According to r²SCAN+rVV10, gallium and niobium co-doped ZrO2, antipolar orthorhombic phase (Pbca), at 3.12% and 3.12% of cation sites, respectively (cell and ions relaxed to zero stress, single Zr30GaNbO64 SQS cell) has an effective coordination number of oxygen of 3.4 and a mean interatomic distance from O to its bonded neighbors of 2.138 Å.